According to r2SCAN meta-GGA, BeAlAsTe (R3m) (temperature: 450) has a κ$_{L}$ along c at 450 K (r2SCAN-BTE) of 28.66 W/(m K).